1. CuSeS [P2₁3, cubic]: r²SCAN+rVV10 density 5.56 g/cm³, energy above competing phases 33 meV/atom, cohesive energy 3.46 eV/atom, states at Fermi level 0.53 per eV per atom
2. LuCuZn2Te4 [R3m]: r²SCAN+rVV10 density 6.64 g/cm³, energy above competing phases 25 meV/atom, cohesive energy 3.50 eV/atom
3. Mg₂HfZr₃N₆ [C2/m, monoclinic]: DFT-PBEsol density 7.13 g/cm³, energy above competing phases 36 meV/atom, states at Fermi level 0.22 per eV per atom
4. HoNbO₃ [Ima2, orthorhombic]: DFT (r2SCAN) density 8.13 g/cm³
5. Ca₂Mg₂Cu₃Zn₁₂ [R3̄m, rhombohedral]: DFT (r2SCAN) density 6.11 g/cm³, energy above competing phases 14 meV/atom, cohesive energy 2.17 eV/atom, states at Fermi level 0.33 per eV per atom
6. BNH [P21/c]: r²SCAN+rVV10 density 1.62 g/cm³, energy above competing phases 99 meV/atom, cohesive energy 5.32 eV/atom
7. Y₂GaAl₅ [I4/mmm, tetragonal]: DFT (r2SCAN) density 4.17 g/cm³, cohesive energy 4.08 eV/atom, states at Fermi level 0.273 per eV per atom
8. Lu₆RhN₄ [I4/mmm, tetragonal]: DFT (r2SCAN) density 11.77 g/cm³, energy above competing phases 34 meV/atom, cohesive energy 6.27 eV/atom, states at Fermi level 0.21 per eV per atom